Relaxed structures from a DFT study of Ruddlesden-Popper Sr5Ti4O13 with 2 La for Sr and 2 Sc for Ti in 2 formula units; lowest arrangement found, stress-free

They can include metastable forms, forms that only their symmetry keeps from distorting, and reference structures, such as a clean host or a free molecule. Many lattices were held, and may come from another functional. Learned potentials proposed many of the starting structures, and made any amorphous part.

A crystal, started in the Ruddlesden–Popper n = 4 structure (LaScSr4Ti3O13), loosely relaxed in PBEsol with the lattice free:
{"group": "P2_1", "cell": {"a": 5.546, "b": 5.544, "c": 18.262, "beta": 98.73}, "sites": [["La", "2a", 0.2471, 0.9672, 0.5003], ["O", "2a", 0.014, 0.7036, 0.5931], ["O", "2a", 0.0564, 0.4973, 0.0622], ["O", "2a", 0.0927, 0.2201, 0.5936], ["O", "2a", 0.0992, 0.4944, 0.276], ["O", "2a", 0.1647, 0.2559, 0.8354], ["O", "2a", 0.1715, 0.7536, 0.8353], ["O", "2a", 0.3178, 0.5159, 0.5025], ["O", "2a", 0.319, 0.4948, 0.7191], ["O", "2a", 0.3402, 0.7515, 0.1772], ["O", "2a", 0.3402, 0.2499, 0.1773], ["O", "2a", 0.4035, 0.8053, 0.3811], ["O", "2a", 0.4937, 0.4998, 0.9375], ["O", "2a", 0.4982, 0.2922, 0.3812], ["Sc", "2a", 0.1967, 0.4968, 0.3885], ["Sr", "2a", 0.0435, 0.0109, 0.0732], ["Sr", "2a", 0.1392, 0.0145, 0.278], ["Sr", "2a", 0.3604, 0.0145, 0.722], ["Sr", "2a", 0.47, 0.0097, 0.9265], ["Ti", "2a", 0.0835, 0.514, 0.17], ["Ti", "2a", 0.3126, 0.4987, 0.6129], ["Ti", "2a", 0.4133, 0.5133, 0.8315]]}

A crystal, started in the Ruddlesden–Popper n = 4 structure (LaScSr4Ti3O13), loosely relaxed in PBEsol with the lattice free:
{"group": "C2", "cell": {"a": 36.141, "b": 5.543, "c": 5.541, "beta": 90.01}, "sites": [["La", "4c", 0.2499, 0.7853, 0.2531], ["O", "4c", 0.0311, 0.7548, 0.7655], ["O", "4c", 0.0312, 0.2529, 0.2329], ["O", "4c", 0.0829, 0.4959, 0.503], ["O", "4c", 0.0829, 0.9985, 0.4955], ["O", "4c", 0.0881, 0.5014, 0.0016], ["O", "4c", 0.0881, 0.0032, 0.0005], ["O", "4c", 0.138, 0.758, 0.7138], ["O", "4c", 0.1405, 0.2576, 0.2876], ["O", "4c", 0.1908, 0.9593, 0.0585], ["O", "4c", 0.1908, 0.4461, 0.9616], ["O", "4c", 0.203, 0.533, 0.4532], ["O", "4c", 0.2033, 0.0496, 0.5332], ["O", "4c", 0.2488, 0.2366, 0.1846], ["Sc", "4c", 0.1943, 0.7557, 0.7525], ["Sr", "4c", 0.0367, 0.7432, 0.2432], ["Sr", "4c", 0.0369, 0.242, 0.7577], ["Sr", "4c", 0.139, 0.7386, 0.2506], ["Sr", "4c", 0.139, 0.2384, 0.7499], ["Ti", "4c", 0.0843, 0.2398, 0.2537], ["Ti", "4c", 0.0851, 0.7391, 0.7481], ["Ti", "4c", 0.1936, 0.2538, 0.2435]]}

A crystal, started in the Ruddlesden–Popper n = 4 structure (2 La, 26 O, 2 Sc, 8 Sr and 6 Ti atoms), loosely relaxed in PBEsol with the lattice free:
44
Lattice="3.9205 3.9105 -0.0053 3.9143 -3.9043 -0.0102 -1.9243 -1.9669 -18.0983" pbc="T T T"
O 2.044 -5.583 -18.085
La 0.092 -3.937 -18.088
La 3.907 -3.937 -18.08
O 1.953 -2.245 -18.083
O 2.356 -0.083 -16.364
O 3.88 -2.363 -16.201
O 0.092 -1.56 -16.119
Sc 1.987 1.933 -16.055
Ti 1.977 -1.987 -16.042
O 1.565 -3.856 -15.95
Sr 3.903 -3.909 -14.09
O 2.045 -1.826 -14.124
Sr 3.893 -0.007 -14.059
O 1.971 1.772 -14.018
O 2.005 -3.923 -12.236
O 0.04 -2 -12.163
Ti 5.862 -1.96 -12.114
Ti 1.946 -1.95 -12.077
O 3.94 -1.944 -12.094
O 1.959 -0.032 -12.011
Sr 3.89 -3.925 -10.367
Sr 3.95 0.001 -10.365
O 1.952 -2.075 -10.161
O 2.05 2.013 -10.153
O 3.959 -3.824 -7.915
O 3.883 -0.106 -7.906
Sr 2.03 -1.976 -7.697
Sr 1.973 1.921 -7.705
O 3.967 1.931 -6.054
Ti 0.061 -0.039 -5.954
Ti 3.975 -0.021 -5.989
O 5.882 -0.039 -5.982
O 1.982 0.006 -5.897
O 3.915 -1.96 -5.835
Sr 2.02 -1.992 -3.98
O -0.048 -0.158 -4.038
Sr 2.034 1.924 -4.006
O 3.958 0.144 -3.944
O 4.361 -1.899 -2.116
O 2.047 -0.424 -1.953
Sc 0.026 -0.023 -2.002
Ti 3.943 -0.034 -2.025
O 5.834 0.382 -1.862
O 3.572 1.873 -1.708

A crystal, started in the Ruddlesden–Popper n = 4 structure (LaScSr4Ti3O13), loosely relaxed in PBEsol with the lattice free:
{"group": "Cm", "cell": {"a": 5.543, "b": 36.158, "c": 5.541, "beta": 90.06}, "sites": [["La", "2a", 0.037, 0.5, 0.9997], ["La", "2a", 0.0395, 0, 0.5052], ["O", "2a", 0.4849, 0.5, 0.0723], ["O", "2a", 0.4912, 0, 0.439], ["O", "4b", 0.0054, 0.2812, 0.4879], ["O", "4b", 0.0066, 0.2189, 0.0206], ["O", "4b", 0.0086, 0.3906, 0.5429], ["O", "4b", 0.0113, 0.1122, 0.9686], ["O", "4b", 0.1973, 0.4404, 0.2164], ["O", "4b", 0.2125, 0.0589, 0.3131], ["O", "4b", 0.2482, 0.333, 0.7576], ["O", "4b", 0.2508, 0.1672, 0.7502], ["O", "4b", 0.2537, 0.3381, 0.2567], ["O", "4b", 0.2554, 0.162, 0.2555], ["O", "4b", 0.285, 0.4529, 0.7068], ["O", "4b", 0.3018, 0.0466, 0.787], ["Sc", "4b", 0.0077, 0.0559, 0.0065], ["Sr", "4b", 0.4905, 0.1111, 0.0044], ["Sr", "4b", 0.4913, 0.3891, 0.5048], ["Sr", "4b", 0.4945, 0.2133, 0.0124], ["Sr", "4b", 0.4953, 0.2869, 0.4978], ["Ti", "4b", 0.007, 0.4435, 0.498], ["Ti", "4b", 0.4914, 0.335, 0.0029], ["Ti", "4b", 0.4921, 0.1658, 0.5086]]}

A crystal, started in the Ruddlesden–Popper n = 4 structure (LaScSr4Ti3O13), relaxed in r2SCAN+rVV10 with the lattice free:
{"group": "P-1", "cell": {"a": 5.536, "b": 5.541, "c": 18.379, "alpha": 98.65, "beta": 90.19, "gamma": 90.07}, "sites": [["La", "2i", 0.2534, 0.745, 0.9998], ["O", "2i", 0.0017, 0.6668, 0.3269], ["O", "2i", 0.0048, 0.8312, 0.6672], ["O", "2i", 0.0385, 0.9931, 0.0987], ["O", "2i", 0.0618, 0.4886, 0.8903], ["O", "2i", 0.241, 0.1228, 0.7809], ["O", "2i", 0.2444, 0.3424, 0.2241], ["O", "2i", 0.2518, 0.0433, 0.5627], ["O", "2i", 0.2547, 0.4794, 0.4377], ["O", "2i", 0.2681, 0.2815, 0.9975], ["O", "2i", 0.443, 0.9051, 0.8966], ["O", "2i", 0.4524, 0.6196, 0.1144], ["O", "2i", 0.4971, 0.3389, 0.675], ["O", "2i", 0.4976, 0.1607, 0.3307], ["Sc", "2i", 0.248, 0.3064, 0.1118], ["Sr", "2i", 0.2421, 0.864, 0.222], ["Sr", "2i", 0.2488, 0.9614, 0.4266], ["Sr", "2i", 0.254, 0.5331, 0.5732], ["Sr", "2i", 0.257, 0.638, 0.7786], ["Ti", "2i", 0.2441, 0.4162, 0.3299], ["Ti", "2i", 0.2539, 0.1953, 0.8872], ["Ti", "2i", 0.2546, 0.0817, 0.6686]]}

A crystal, started in the Ruddlesden–Popper n = 4 structure (LaScSr4Ti3O13), relaxed in LDA with the lattice free:
{"group": "P-1", "cell": {"a": 5.473, "b": 5.481, "c": 18.155, "alpha": 98.66, "beta": 90.25, "gamma": 90.1}, "sites": [["La", "2i", 0.2542, 0.7446, 0.9998], ["O", "2i", 0.0012, 0.6675, 0.3264], ["O", "2i", 0.0064, 0.8295, 0.6656], ["O", "2i", 0.0385, 0.9921, 0.0975], ["O", "2i", 0.0647, 0.4903, 0.8898], ["O", "2i", 0.2395, 0.1183, 0.7805], ["O", "2i", 0.2421, 0.3373, 0.224], ["O", "2i", 0.2529, 0.0481, 0.562], ["O", "2i", 0.256, 0.4848, 0.4383], ["O", "2i", 0.2718, 0.2855, 0.9975], ["O", "2i", 0.4426, 0.9031, 0.8969], ["O", "2i", 0.4486, 0.6227, 0.1156], ["O", "2i", 0.4958, 0.1611, 0.3316], ["O", "2i", 0.4978, 0.3398, 0.676], ["Sc", "2i", 0.2471, 0.3066, 0.1118], ["Sr", "2i", 0.2404, 0.8654, 0.2224], ["Sr", "2i", 0.2488, 0.96, 0.4266], ["Sr", "2i", 0.2551, 0.5316, 0.5733], ["Sr", "2i", 0.2583, 0.6381, 0.7784], ["Ti", "2i", 0.2439, 0.4164, 0.3303], ["Ti", "2i", 0.2547, 0.1949, 0.8871], ["Ti", "2i", 0.2547, 0.0816, 0.6684]]}

A crystal, started in the Ruddlesden–Popper n = 4 structure (LaScSr4Ti3O13), relaxed in PBEsol with the lattice free:
{"group": "P-1", "cell": {"a": 5.529, "b": 5.536, "c": 18.303, "alpha": 98.68, "beta": 90.25, "gamma": 90.13}, "sites": [["La", "2i", 0.2555, 0.7437, 0.9997], ["O", "2i", 0.0019, 0.6665, 0.3262], ["O", "2i", 0.005, 0.8299, 0.6652], ["O", "2i", 0.0368, 0.9926, 0.0959], ["O", "2i", 0.0631, 0.4891, 0.89], ["O", "2i", 0.2369, 0.1167, 0.7809], ["O", "2i", 0.2424, 0.3352, 0.2239], ["O", "2i", 0.2524, 0.0496, 0.5623], ["O", "2i", 0.2582, 0.4855, 0.4379], ["O", "2i", 0.2762, 0.2902, 0.9975], ["O", "2i", 0.444, 0.9053, 0.8975], ["O", "2i", 0.4506, 0.6216, 0.1167], ["O", "2i", 0.4969, 0.3397, 0.6766], ["O", "2i", 0.4975, 0.1607, 0.3317], ["Sc", "2i", 0.2468, 0.3062, 0.1115], ["Sr", "2i", 0.2392, 0.8653, 0.2222], ["Sr", "2i", 0.2482, 0.9595, 0.4265], ["Sr", "2i", 0.2567, 0.5311, 0.5734], ["Sr", "2i", 0.26, 0.6379, 0.7789], ["Ti", "2i", 0.2413, 0.4165, 0.3301], ["Ti", "2i", 0.2551, 0.1955, 0.8873], ["Ti", "2i", 0.2568, 0.0811, 0.6684]]}
